Simulation summary

amorphous In-Ga-Zn-O (In:Ga:Zn = 1:1:2), O atom (bonded to 1 In, 1 Ga and 1 Zn; 2.95 Å from the defect) at an O vacancy (charge +2; the missing O was bonded to 2 In, 1 Ga and 1 Zn; nearest metals In at 2.3 Å, Zn at 2.5 Å, Ga at 2.8 Å, In at 2.8 Å and Ga at 3.0 Å)
functional: r2SCAN
remark: not checked against measurements; a learned potential made the glass; without the cell's charged background, about 0.2 eV higher per unit of positive charge; with the core hole its sign may differ
initial-state O 1s binding-energy shift (relative to its element's mean in the defect-free film): 0.48 eV
initial-state O 1s binding-energy shift (relative to the same atom without the defect): 0.44 eV

nickel disilicide (NiSi2) (Fm-3m, #225), Hf incorporated on the Ni sublattice, chemical-potential range limited by precipitation of the pure elements or by vacancies forming spontaneously, without other compounds as competing phases
functional: RPBE on r2SCAN geometries
remark: not checked against measurements
solution energy (Ni-rich, Hf from bulk Hf): 2.98 eV
solution energy (Si-rich, Hf from bulk Hf): 2.04 eV